Simulation summary

Task: estimate the r²SCAN+rVV10 result for Ru3Ga2As5 (space group I-43m).
Answer: density 8.40 g/cm³, energy above competing phases 128 meV/atom and cohesive energy 4.48 eV/atom

Q: What does r²SCAN give for the (001) surface of Ru4ZnSi3 (space group P4/mmm)?
A: The surface energy is 2.31 J/m².

Q: What does r²SCAN+rVV10 give for a (310)-oriented surface of GeSi2C3 (space group Cmc2_1)?
A: The surface energy is 2.66 J/m².

Task: estimate the the study of a defect (r²SCAN, against HSE06's band edges, with one trapped carrier's self-interaction removed) result for a substitutional N impurity at the O site in Y3As5O12 (space group R3).
Answer: defect's formation energy in mid-gap, under the growth that favours it 1.21 eV

Q: What does r²SCAN give for W2ReFeB3 (space group Cmcm)?
A: The density is 14.96 g/cm³, the energy above competing phases is 71 meV/atom, the cohesive energy is 6.95 eV/atom and the states at Fermi level is 0.43 per eV per atom.

Task: estimate the r²SCAN result for a (130)-oriented surface of LuNiIn2 (space group Cmcm) (nonmagnetic calculation).
Answer: work function 3.90 eV

Task: estimate the r²SCAN result for Ta3Au2C2 (space group R-3m).
Answer: mean linear thermal expansion at 300 K in the full quasi-harmonic approximation by r2SCAN 8.1 10⁻⁶/K, share of the positive part of the expansion at 300 K that modes with a negative Grüneisen parameter cancel, by r2SCAN 0.00 %, lowest thermal expansion in any direction at 300 K by r2SCAN 2.3 10⁻⁶/K and highest thermal expansion in any direction at 300 K by r2SCAN 17.9 10⁻⁶/K

Q: What does HSE06 give for Na5WSbSe8 (space group Pnc2)?
A: The calculated least direct gap is 1.92 eV.

Q: What does r²SCAN+rVV10 give for MgIn2SeS3 (space group P4_1)?
A: The formation energy is -1.01 eV per atom.

Task: estimate the r²SCAN result for the (312) surface of In4AlSbAs4 (space group I-4).
Answer: surface energy 0.58 J/m²

Q: What does r²SCAN give for Sr4Al5SiAsO12 (space group I-4)?
A: The volume is 17.4 Å³ per atom.

Task: estimate the r²SCAN result for a (102)-oriented surface of Ti2RuBe (space group P4/mmm).
Answer: work function 4.39 eV

Q: What does r²SCAN+rVV10 give for a neutral S vacancy in Ca3CdZnAs2S2 (space group P2/m)?
A: The change of the net moment by a vacancy is 0.00 μB.

Task: estimate the PET-MAD, on structures that it relaxed and DFT didn't result for a (001)-oriented surface of CdIn39Bi39O (space group Pm) (remark: on the second side of (001), O next to In, H to O).
Answer: energy of H2O's fragments side by side by a learned potential, which relaxed the structures -1.10 eV

Task: estimate the r²SCAN result for the (110) surface of Sn2O(SO4) (space group P-421c).
Answer: surface energy 0.23 J/m²

Q: What does the study of a defect (r²SCAN, against HSE06's band edges) give for a substitutional P impurity at the S site in CuGaSnSeS3 (space group Pc)?
A: The dopant's formation energy in mid-gap is 1.31 eV.

Task: estimate the r²SCAN result for a (10-11)-oriented surface of Ti6Ru6OsAl (space group R-3m).
Answer: work function 3.87 eV

Task: estimate the r²SCAN+U result for Li4Ni5O12 (space group C2/c).
Answer: bulk modulus 132 GPa

Task: estimate the r²SCAN, from the Fermi surface result for PtGe2 (space group Fm-3m).
Answer: mean plasma frequency 6.27 eV

Task: estimate the r²SCAN result for ZrTi2N3 (space group Fddd) (anion: N).
Answer: energy of hydrolysis to NH3 -1.50 eV per H₂O

Q: What does RPBE give for a (111)-oriented surface of VNi12CuZn2 (space group I4/mmm)?
A: The adsorption energy of N by RPBE is -0.68 eV.

Q: What does band alignment in G0W0 (on r²SCAN's bands) give for the (010) surface of K2GeAs2 (space group Ibam)?
A: The ionisation energy by G0W0 is 3.84 eV and the electron affinity by G0W0 at the most stable face is 1.93 eV.

Task: estimate the r²SCAN result for a (113)-oriented surface of YbIr2Ge2 (space group P4/nmm).
Answer: surface energy 1.49 J/m²

Task: estimate the HSE06 result for PaBO4 (space group I4_1/amd).
Answer: calculated band gap 4.27 eV